First-principles data

## orthorhombic IrZrGe (space group #62)
PBE results
formation energy: -0.89 eV/atom